Computed values

GGA-PBEsol predicts that Y4AuZn2Al (space group R-3m, #166) has a bulk modulus of 74 GPa.
PET-OMat-S (machine-learned potential) predicts that ScRhFeCd (space group F-43m, #216) has an energy of formation of -0.2 eV per atom.
HSE gives Mg2Zn3S5 (space group R3m) a computed smallest direct gap of 3.578 eV.
rVV10 gives VSe2 (space group P63mc, #186) a density of states within about 0.2 eV of the Fermi level of 0.514 states/eV per atom, a spin polarisation near the Fermi level of -0.47 % and a largest spin moment on one atom of 0.799 μB.
DFT-LDA gives Zn3TeS2 (space group I212121, #24) ((001)-plane biaxial strain: +3%, cell clamped out of plane) an energy relative to the unstrained cell of 17.29 meV/atom and a mean in-plane stress, positive in tension of 4.461 GPa.
evGW0@r²SCAN gives ordered TiSn0.5Ge0.5O4 (space group Cmmm, #65) (in the unit cell of Hf2SnGeO8) a computed smallest direct gap of 3.001 eV.
PET-OMAD-S (machine-learned potential) predicts that Pb7S5Se2 (space group R-3m) has an elastic constant C44 of 44.54 GPa, a Poisson's ratio (Hill average) of 0.296, a longitudinal speed of sound in a polycrystal of 3.265 km/s, a transverse speed of sound in a polycrystal of 1.757 km/s and an elastic Debye temperature of 195.9 K.
HSE03 gives Sc3FeRh2 (space group P4/mmm, #123) a net moment of 0.2 μB per atom.
r²SCAN+D3(BJ) predicts that ordered Hf0.2Ti0.8S0.8Se1.2 (space group P3m1, #156) (uniaxial ε_[1-100] = -3.6%, ε⊥ = 0) has a mean distance to the nearest neighbour of 2.479 Å, a shortest distance from Se to its first shell of neighbours of 2.512 Å and a longest distance from Se to its first shell of neighbours of 2.619 Å.
r²SCAN gives PtAg3 (space group C2/m) a lowest optical phonon at the zone centre (negative if imaginary) of 75.15 cm⁻¹.
HSE03 gives ordered Zr0.5Ti1.5Ta (space group P4/mmm, #123) a density of states within about 0.2 eV of the Fermi level of 1.121 states/eV per atom.
HSE gives Cs2MgH4 (space group I4/mmm, #139) (+0.8% [100] uniaxial strain) a computed band gap of 3.9 eV.